formula & functional & remark & result \\
\hline
reaction Al(N(CH3)2)(EtCp)* → Al(EtCp)* + N(CH3)2* on Al-terminated RuAl(100) & harmonic transition-state theory on RPBE//rev-vdW-DF2 & - & log10 of the forward rate constant in s⁻¹ (200 °C) 7.4; log10 of the forward rate constant in s⁻¹ (300 °C) 8.5; log10 of the forward rate constant in s⁻¹ (400 °C) 9.3; log10 of the backward rate constant in s⁻¹ (300 °C, per site at unit coverages) 13.1 \\
elementary step CHCCHCCHCO* + * → CHCCHCCH* + CO* on Ru(0001) & harmonic transition-state theory on rev-vdW-DF2 & this method missed its lab check on barriers & log10 of the forward rate constant in s⁻¹ (200 °C) 3.5; log10 of the forward rate constant in s⁻¹ (300 °C) 5.3; log10 of the forward rate constant in s⁻¹ (400 °C) 6.5; log10 of the backward rate constant in s⁻¹ (300 °C, per site at unit coverages) 1.4 \\
direct dissociation of CO* to adsorbed C and adsorbed O over Mo(321) & harmonic transition-state theory on optB88-vdW//rev-vdW-DF2 & the same calculation in rev-vdW-DF2 missed its lab check on barriers & log10 of the forward rate constant in s⁻¹ (200 °C) 7.1; log10 of the forward rate constant in s⁻¹ (300 °C) 8.0; log10 of the forward rate constant in s⁻¹ (400 °C) 8.7; log10 of the backward rate constant in s⁻¹ (300 °C, per site at unit coverages) -3.4; log10 of the reaction probability per collision from the gas (300 °C) 0.0 \\
reaction MoH2(Cp)* → MoH2* + (Cp)* on Si-terminated tetragonal MoSi2(112) & harmonic transition-state theory on r²SCAN+rVV10//rev-vdW-DF2 & the same calculation in rev-vdW-DF2 missed its lab check on barriers; a much lower path may exist; the saddle is mainly another motion than the bond's breaking & log10 of the forward rate constant in s⁻¹ (200 °C) -4.1; log10 of the forward rate constant in s⁻¹ (300 °C) -0.9; log10 of the forward rate constant in s⁻¹ (400 °C) 1.3 \\
reaction Cu(cyclo[CCHCHCHCH])* → Cu* + cyclo[CCHCHCHCH]* on Al-terminated θ-CuAl2(001) & harmonic transition-state theory on r²SCAN+rVV10//rev-vdW-DF2 & the same calculation in rev-vdW-DF2 missed its lab check on barriers; the saddle has no imaginary mode on a rigid slab; the surface itself rearranges & log10 of the forward rate constant in s⁻¹ (200 °C) 11.5; log10 of the forward rate constant in s⁻¹ (300 °C) 11.7; log10 of the forward rate constant in s⁻¹ (400 °C) 11.8 \\
reaction H₂O* + I* → HI* + OH* on the Al/Co-terminated CoAl(110) surface & harmonic transition-state theory on r²SCAN+rVV10//rev-vdW-DF2 & the same calculation in rev-vdW-DF2 missed its lab check on barriers; the slab's lower magnetic state isn't used & log10 of the forward rate constant in s⁻¹ (200 °C, per site at unit coverages) -1.6; log10 of the forward rate constant in s⁻¹ (300 °C, per site at unit coverages) 0.7; log10 of the forward rate constant in s⁻¹ (400 °C, per site at unit coverages) 2.3; log10 of the backward rate constant in s⁻¹ (300 °C, per site at unit coverages) 9.5 \\
elementary step HCN* + * → CH* + N* on Rh(111) & harmonic transition-state theory on rev-vdW-DF2 & this method missed its lab check on barriers & log10 of the forward rate constant in s⁻¹ (200 °C) 4.2; log10 of the forward rate constant in s⁻¹ (300 °C) 5.7; log10 of the forward rate constant in s⁻¹ (400 °C) 6.8; log10 of the backward rate constant in s⁻¹ (300 °C, per site at unit coverages) -0.6; log10 of the reaction probability per collision from the gas (300 °C) 0.0 \\
reaction CoCp(CO)* → Co(Cp)* + CO* on Co(0001) & harmonic transition-state theory on optB88-vdW//rev-vdW-DF2 & the same calculation in rev-vdW-DF2 missed its lab check on barriers; the saddle has no imaginary mode on a rigid slab; the barrier may be far too high, as the path may not begin at the reactant's lowest pose; an earlier saddle may be higher & log10 of the forward rate constant in s⁻¹ (200 °C) 4.8; log10 of the forward rate constant in s⁻¹ (300 °C) 6.2; log10 of the forward rate constant in s⁻¹ (400 °C) 7.2; log10 of the backward rate constant in s⁻¹ (300 °C, per site at unit coverages) 6.3 \\